Calculated properties

With DFT (r2SCAN), we obtain for B4 Gd2 Rh5 (space group Fmmm, #69) a net magnetization of 1.14 T and a spin polarization ratio at the Fermi level of 37 %. With DFT (r2SCAN), we obtain for Co12 P7 Yb2 (space group P-6, #174) a worst-axis resistivity scaling figure of merit ρ0 × λ of 73.0 ×10⁻¹⁶ Ω m² and a spin polarisation of the current of 38 %. With r²SCAN+rVV10, we obtain for C16H14S2 (space group P-1) an E(VB) − E(VB−1) of 0.13 eV. Calculations on MgCdO2 (space group Cm) with DFT (r2SCAN) yield an elastic tensor component C11 of 180 GPa, an elastic tensor component C12 of 68.2 GPa, an elastic tensor component C13 of 91.9 GPa, an elastic tensor component C22 of 166 GPa, an elastic tensor component C23 of 95.8 GPa and an elastic tensor component C33 of 164 GPa. With r²SCAN+rVV10, we obtain for C6H10N4O8S2Zn (space group P-1) a Vzz(Zn) of 3.88 ×10²¹ V/m², a (Vxx − Vyy)/Vzz at the Zn site of 0.86, a Zn quadrupolar coupling magnitude of 11.5 MHz, a highest zero-field quadrupole resonance frequency of the Zn nuclei of 3.10 MHz, a Vzz(S) of 0.89 ×10²¹ V/m² and a (Vxx − Vyy)/Vzz at the S site of 0.57. Calculations on Nb1 Sb1 Sn1 (space group Fddd, #70) with DFT (r2SCAN) yield an average Bader volume per Nb atom of 16.3 Å3, an average Bader volume per Sn atom of 24.3 Å3 and an average Bader volume per Sb atom of 26.0 Å3. Calculations on TiNF (space group Pmmn) with r²SCAN+rVV10 yield a hole DOS effective mass of 1.5 m₀, a hole effective density of states (Nv) at 300 K of 4.4e+19 cm^-3 and an E(VB) − E(VB−1) of 1.34 eV. Calculations on Cs2 O4 Rb2 Rh1 (space group C2/m, #12) with DFT (r2SCAN) yield a B/G of 2.50, a longitudinal sound velocity vL of 3.14 km s⁻¹, a sound velocity vT (shear mode) of 1.61 km s⁻¹, an average sound speed v_avg of 1.80 km s⁻¹, a Debye characteristic temperature of 188 K and a minimum lattice thermal conductivity of 0.44 W/(m K). With r²SCAN+rVV10, we obtain for C14H15BrO (space group P2_1, #4) an E(VB) − E(VB−1) of 0.08 eV. With DFT (r2SCAN), we obtain for Pb5Al3F19 (space group I4cm) a Pb 6s orbital occupancy per atom of 1.9, an occupied Pb 6s band centre relative to the VBM of -4.15 eV, a Pb 6p orbital occupancy per atom of 0.6, an occupied Pb 6p band centre relative to the VBM of -3.33 eV, an Al 3p orbital occupancy per atom of 0.5 and an occupied Al 3p band centre relative to the VBM of -4.25 eV. Calculations on Ga4 Na1 Nd1 Se8 (space group Fddd, #70) with r²SCAN+rVV10 shifted to the HSE06 gap (remark: 4f levels left out) yield a calculated energy difference ΔE (absorption onset minus band gap) of 0.52 eV, a direct absorption edge (α = 10 μm⁻¹) of 3.50 eV, a direct-transition absorption coefficient α(589 nm) of 0.00 per μm and a maximum theoretical PV efficiency for a 0.5-micrometer-thick absorber (direct absorption only) of 4.9 %. With DFT (r2SCAN), we obtain for NiAs-type manganese selenide a Vzz(Mn) of -0.55 ×10²¹ V/m², a (Vxx − Vyy)/Vzz at the Mn site of 0.00, a Mn quadrupolar coupling magnitude of 4.40 MHz, a highest zero-field quadrupole resonance frequency of the Mn nuclei of 1.32 MHz, a Vzz(Se) of -0.92 ×10²¹ V/m² and a (Vxx − Vyy)/Vzz at the Se site of 0.00.